DFT results

Calculations on NaMg15Hf15MoB64 (P6/mmm, No. 191) with PBEsol yield an energy of formation of -0.5 eV/atom.